Calculated properties

1. PbSnSe2 (R-3m, rhombohedral): r²SCAN mean atomic volume 28 Å³/atom
2. PtTe2Br6 (P-1, triclinic): r2SCAN+rVV10 mean atomic volume 32 Å³/atom
3. MgNiP2S6 (C2/m, monoclinic): r2SCAN+rVV10 mean atomic volume 20 Å³/atom
4. Te2Se (C2, monoclinic): r2SCAN+rVV10 mean atomic volume 31 Å³/atom